* gas-phase ligand exchange Rh(hfac)(CO)2 + SiH2I2 → RhI(CO)2 + SiH2IOC(CF3)(CHC(CF3)(O)), hfac: hexafluoroacetylacetonate: PW6B95-D3(BJ)//ωB97X-D3(BJ) (remark: not checked against measurements; the saddle lies below the separated products) activation enthalpy at 298 K (from separated reactants, singlet path) 58.8 kJ/mol
* Rh in place of one W atom 3.1 Å below the W(100) surface: BEEF-vdW on rescaled rev-vdW-DF2 geometries (remark: the same calculation in rev-vdW-DF2 missed its lab check on pure metals) substitution energy (Rh taken from solid Rh, W returned to solid W) 0.98 eV, segregation energy (from the like site 4.6 Å deep, negative if this site is favored) 0.25 eV
* reaction HI* + Cl* → HCl* + I* on Ru(0001) precovered with 5.9 Cl per nm², 1.02 nm² cell: harmonic transition-state theory on rev-vdW-DF2 (remark: this method missed its lab check on clean surfaces' barriers; the barrier may be too low, as DFT didn't follow the whole path; DFT didn't follow the whole path) log10 of the forward rate constant in s⁻¹ (200 °C, per site at unit coverages) 5.8, log10 of the forward rate constant in s⁻¹ (300 °C, per site at unit coverages) 6.9, log10 of the forward rate constant in s⁻¹ (400 °C, per site at unit coverages) 7.7, log10 of the backward rate constant in s⁻¹ (300 °C, per site at unit coverages) 3.0
* monoclinic ZrO₂, substitutional chlorine on the oxygen site paired with substitutional gallium on the zirconium site, charge -1, spin 1/2, on the O site with 3 Zr at a mean 2.09 Å, about C1 symmetry, nucleus: Cl with 1 Ga at 2.34 Å and 2 Zr at 2.51 to 2.54 Å, part of the defect, 2.51 Å from the atom with the most spin: PBEsol on HSE06 geometries (remark: this charge is never the stable one; the isotropic part lacks core polarization; in a test radical the isotropic part was over 25% off the all-electron value) isotropic ³⁵Cl hyperfine coupling a -1.20 MHz, axial ³⁵Cl hyperfine coupling b (A∥ = a + 2b) 0.44 MHz
* rupture of the Si–N linkage upon H₂F₃⁻ attack on Si(NH₂)(OH)₂–NH₂ (a molecular model of silicon nitride) in aqueous media, 3 further explicit waters, etchant at 1 mol/L, an alternative to the lowest path found, associative path: LC-ωPBE-D3(BJ)/SMD//B3LYP-D4 (remark: this method missed its lab check; ωB97M-V's Si-N barriers are far below those from measured etch rates) Gibbs energy barrier at 25 °C (largest rise from the reactants or any minimum reached first) 37.1 kJ/mol
* non-defective Al-O bond near the Al₂O₃-on-In₀.₅Ga₀.₅As(001) interface (As-terminated), 1.0 Å into the amorphous Al2O3 from interface 1, the upper As-terminated (001) face of In0.5Ga0.5As against Al2O3, total charge 0, reaction: Al-O + NH3 → Al-NH2 + H-O: RPBE (remark: one path at one site in one model; the bonds that change differ from those named; an end point may not be fully relaxed; not checked against measurements) forward barrier 2.79 eV
* [MoO₄]2- + C₆H₆O = [MoO₃(C₆H₅O)(OH)]2- (aqueous), ligand, in any protonation state: phenolate: PBE0-D3(BJ)/SMD//B3LYP-D4 with 12 explicit outer waters (remark: not checked against measurements, and ωB97M-V/SMD's mean absolute error on binding constants is 2.5 log units) log10 of the equilibrium constant at 25 °C -7.2
* NiSi(010) surface step SiFI₂(ad) → SiFI(ad) + I(ad) (Ni/Si-terminated, cell edges b < a < c): harmonic transition-state theory on r²SCAN+rVV10//rev-vdW-DF2 (remark: the same calculation in rev-vdW-DF2 missed its lab check on barriers) log10 of the forward rate constant in s⁻¹ (200 °C) 10.9, log10 of the forward rate constant in s⁻¹ (300 °C) 11.1, log10 of the forward rate constant in s⁻¹ (400 °C) 11.2, log10 of the backward rate constant in s⁻¹ (300 °C, per site at unit coverages) 2.3
* 4H-SiC, substitutional aluminum on the silicon site paired with a silicon-on-carbon antisite, on the quasi-cubic site of C and the quasi-cubic site of Si, net spin 0 μB at charge +1 and 1 μB at charge 0: DD-r²SCAN (remark: such values missed their lab check) vertical emission energy if radiative (electron capture at charge +1) 2.22 eV, vertical photoionization energy (electron release from charge 0) 3.16 eV, vertical emission energy if radiative (hole capture at charge 0) 0.34 eV, vertical photoionization energy (hole release from charge +1) 1.28 eV
* bare Pt(111) surface, reaction WF5* → WF4* + F* (further dissociation; following WF6 → WF5* + F*; the grafted W is bonded to one Pt of the surface), 1.07 nm² cell: r²SCAN+rVV10 (remark: its electronic state is in doubt) W-F distance at the transition state (a bond that the reaction breaks) 2.74 Å, lower bound on the transition state's imaginary frequency 103 cm-1
* breaking of the Si-O bond in a cluster model of SiO₂, Si(OH)₃-OSi(OH)₃, on reaction with HF in the aqueous phase, 1 further explicit water, etchant at 1 mol/L, associative path: B3LYP-D4/C-PCM (remark: this method missed its lab check) Gibbs energy rise at 25 °C (between the two points that set ωB97M-V's barrier) 75.3 kJ/mol
* transition state for the gas-phase protolysis reaction SnHCl₃ + H₂ → SnH₂Cl₂ + HCl, singlet path: ωB97X-D3(BJ) magnitude of the imaginary frequency 1141 cm-1, Sn-H distance (additional bond between the two reactants) 2.09 Å, Sn-H Mayer bond order (additional bond between the two reactants) 0.17, total Hirshfeld charge on the first reactant's atoms -0.06 e
* the reaction RhCl(CO)2* → Rh(CO)2* + Cl* on Si-terminated MnP-type RhSi(011) (axes b < a < c) precovered with 7.6 I per nm², 1.58 nm² cell: harmonic transition-state theory on optB88-vdW//rev-vdW-DF2 (remark: the same calculation in rev-vdW-DF2 missed its lab check on clean surfaces' barriers; the saddle is mainly another motion than the bond's breaking; may be too fast, as any rise to the separated fragments isn't counted) log10 of the forward rate constant in s⁻¹ (200 °C) -0.7, log10 of the forward rate constant in s⁻¹ (300 °C) 1.5, log10 of the forward rate constant in s⁻¹ (400 °C) 3.0
* a single Pt adatom on monolayer MoTe2, unreacted with the surface: r²SCAN+rVV10 (remark: this method missed its lab check) binding energy against the free atom (positive if bound) 3.61 eV
* trigonal YOF, substitutional lead on the yttrium site: r²SCAN with HSE06 band edges (remark: this method missed its lab check) highest stable charge 1 e, lowest stable charge -1 e
* antipolar orthorhombic (Pbca) ZrO₂ doped with 3.12 cat.% Zn, charge-compensated by oxygen vacancies on 1.56% of the O sites, clamped to the polar phase's (001) plane at 0% biaxial strain, in its own lowest orientation, one quasi-random Zr31ZnO63 cell: DFT-PBEsol (remark: not checked against measurements) shortest edge of the pseudocubic cell 5.027 Å, middle edge of the pseudocubic cell 5.049 Å, longest edge of the pseudocubic cell 5.251 Å
* clean m-HfO₂(1̄11), reaction Si2H6 → SiH3* + SiH3* (dissociative adsorption), 1.31 nm² cell: rev-vdW-DF2//r²SCAN+rVV10 (remark: r2SCAN+rVV10 missed its lab check on barriers; a barrierless path may exist; a higher saddle may lie on the way) activation barrier (from the adsorbed state) 0.47 eV, transition-state energy (relative to the separated reactants) -0.37 eV, reverse barrier 0.88 eV, overall barrier (largest rise from any state to a later one) 0.47 eV
* the aqueous cleavage of the Si-N bond of Si(OH)-NH at a corner of the cage Si4(NH)6, whose other corners bear H (a cluster model of silicon nitride) by H3PO4, 3 further explicit waters, etchant at 1 mol/L, associative path: ωB97M-V/SMD//B3LYP-D4 (remark: this method missed its lab check) electronic energy of the fourth intermediate relative to the separated reactants (adduct) -104.3 kJ/mol, electronic energy of the third transition state relative to the separated reactants (Si-N breaks) -101.2 kJ/mol
* zinc blende SiGe, substitutional mercury on the silicon site, an ordered alloy, charge +1, spin 3/2, about Td symmetry, nucleus: Ge with 3 Si at 2.38 Å and 1 Hg at 2.59 Å, 2.59 Å from the atom with the most spin, mean of 4 alike: r²SCAN on HSE06 geometries (remark: the ground state is unsure; probably depends on the cell's size; sensitive to the k-mesh) net spin on the atom (in its Voronoi cell) 0.217 electrons
* Si_3≡C• defect near the interface of SiO₂ on the polar faces of 4H-SiC, 0.8 Å into the 4H-SiC from interface 2, the C face, (000-1), of 4H-SiC against SiO2, total charge 0, reaction: C-H + H2O → C-OH + H2: DFT (r2SCAN) (remark: one path at one site in one model; a lower spin state wasn't relaxed; not checked against measurements) energy of the transition state relative to the neutral passivated site alone and H2O in the gas 5.68 eV
* bare C54-phase TiSi₂(001), C atom (in C6H18N3Ti; bonded to 3 H and N; 2.9 Å above the adsorbate-free surface's top heavy atom) of reacted TiCp(NMe2)3 (split into C6H18N3Ti (on Si and Ti) and C5H5 (on Ti)), coverage 0.64 per nm²: RPBE ΔSCF on r²SCAN+rVV10 geometries (remark: not checked against measurements; the thin slab distorts; the surface is metastable, as it has a lower form; other products may be lower) core-level C 1s binding-energy shift (relative to C bonded to 3 H and N in gaseous TiCp(NMe2)3, after adding the adsorbate-free surface's work function) -0.99 eV
* cleavage of the Si–N bond of the silicon nitride cluster model Si(OH)₃-NHSiH₃ by H₃PO₄ in aqueous solution, 2 further explicit waters, etchant at 1 mol/L, associative path: ωB97M-V/C-PCM//B3LYP-D4 (remark: this method missed its lab check; the change with temperature is unreliable; ωB97M-V's Si-N barriers are far below those from measured etch rates) log10 of the Eyring rate per bond in s⁻¹ (80 °C, 1 mol/L of etchant) 6.0, log10 of the Eyring rate per bond in s⁻¹ (160 °C, 1 mol/L of etchant) 5.4
* β-Si₃N₄(0001) covered with NH₂ (6.0 nm⁻²) and NH (6.0 nm⁻²), band of the Si-N stretch of NH2 bonded to Mo and Si (one mode per cell) at the reacting site after the step Mo(CO)6 → Mo(CO)5* + CO, 1.5 nm² cell: r²SCAN+rVV10 (remark: such values missed their lab check in r2SCAN+rVV10; the product may have lower forms) harmonic wavenumber 786 cm-1
* HfN(100) surface reaction H₂O(ad) + O(ad) → 2 OH(ad) (Hf/N termination): harmonic transition-state theory on RPBE//rev-vdW-DF2 log10 of the forward rate constant in s⁻¹ (200 °C, per site at unit coverages) 8.3, log10 of the forward rate constant in s⁻¹ (300 °C, per site at unit coverages) 9.0, log10 of the forward rate constant in s⁻¹ (400 °C, per site at unit coverages) 9.5, log10 of the backward rate constant in s⁻¹ (300 °C, per site at unit coverages) -5.1
* amorphous indium gallium oxide with an atomic In:Ga ratio of 1:5, O atom (bonded to 1 In and 2 Ga at 1.86 to 2.13 Å), defect-free, quenched sample 8: LAK on r²SCAN geometries (remark: such values missed their lab check; a learned potential made the glass) quadrupole coupling C_Q of ¹⁷O 3.55 MHz
* corundum (Al₂O₃), substitutional gallium on the aluminum site paired with an oxygen vacancy, net spin 1 μB at charge -1 and 0 μB at charge -2: DFT (r2SCAN) (remark: a lower electronic state was found; such barriers missed their lab check, and real ones can be far lower) classical capture barrier from the configuration-coordinate curves (electron capture at charge -1) 0.15 eV, Marcus capture barrier (electron capture at charge -1) 0.14 eV
* amorphous indium gallium oxide with an atomic In:Ga ratio of 1:2, O atom (neighbours Ga at 1.79 Å (which has 4 O), Ga at 1.87 Å (4 O), Ga at 2.08 Å (5 O)), defect-free, quenched sample 4, 1 eV broadening, energy scale calibrated to ZnO's measured peak: LAK with a full core hole on r²SCAN geometries (remark: such values missed their lab check; a learned potential made the glass) onset of the O K-edge absorption (where the cross-section reaches 0.25 Mb) 532.57 eV, centroid of the O K-edge absorption (over 528 to 548 eV) 539.11 eV, peak energy of the O K-edge absorption (1st of 4 peaks) 536.1 eV, peak energy of the O K-edge absorption (2nd of 4 peaks) 539.5 eV, peak energy of the O K-edge absorption (3rd of 4 peaks) 544.3 eV, peak energy of the O K-edge absorption (4th of 4 peaks) 547.2 eV
* h-BN in P63/mmc, Si on B's site next to interstitial H, at the measured lattice, charge +1, spin 1/2, about Cs symmetry, nucleus: B with 3 N at 1.42 to 1.47 Å, 2.65 Å from the atom with the most spin, mean of 2 alike: PBEsol on HSE06 geometries (remark: this charge is never the stable one) isotropic ¹¹B hyperfine coupling a -0.76 MHz, axial ¹¹B hyperfine coupling b (A∥ = a + 2b) 0.66 MHz, quadrupole coupling eQVzz/h of ¹¹B 3.42 MHz, net spin on the atom (in its Voronoi cell) 0.009 electrons
* the reaction AlHF* → AlH* + F* on Al-terminated Ni2Al3(10-11): rev-vdW-DF2 (remark: this method puts whole depositions too far uphill) reaction energy (each species adsorbed separately) -0.19 eV
* elementary step SiH₂Cl* → SiH₂* + Cl* at the Si/Ti-terminated (0001) surface of Ti₅Si₃: rev-vdW-DF2 (remark: this method missed its lab check; the program warned about an electronic state; the barrier may be too low, as DFT didn't follow the whole path) activation barrier from the adsorbed reactant 0.42 eV
* oxidative attack of aqueous HO₂⁻ on the Ge–Sn bond of the GeF₃–SnH₃ cluster model of GeSn, 3 further explicit waters, etchant at 1 mol/L, a second alternative to the lowest path found, multistep oxidation: PBE0-D3(BJ)/SMD//B3LYP-D4 (remark: this method missed its lab check; rough, as a constrained structure stands in for a saddle) Gibbs energy barrier at 25 °C (largest rise from the reactants or any minimum reached first) 75.1 kJ/mol
* Na adatom on single-layer 1T-PtS₂: r²SCAN+rVV10 (remark: may depend on the cell and k-mesh) distance to the nearest S atom (at its lowest site) 2.79 Å, height above the clean surface's outermost atom (at its lowest site) 1.94 Å, Bader charge (at its lowest site) 0.89 e, magnitude of its Hirshfeld spin moment (at its lowest site) 0.01 μB